First-principles data

rev-vdW-DF2 run on CHC adsorbed on Al/Ru-terminated RuAl(110) finished: shortest bond from adsorbate C to surface Al = 1.94 Å, shortest bond from adsorbate C to surface Ru = 2.09 Å, C-C bond length within the adsorbate = 1.38 Å, C-H bond length within the adsorbate = 1.09 Å
rev-vdW-DF2 run on CO adsorbed on Al/Cu-terminated θ-CuAl2(101) finished: shortest bond from adsorbate C to surface Al = 2.04 Å, shortest bond from adsorbate C to surface Cu = 2.21 Å, shortest bond from adsorbate O to surface Al = 1.88 Å, C-O bond length within the adsorbate = 1.32 Å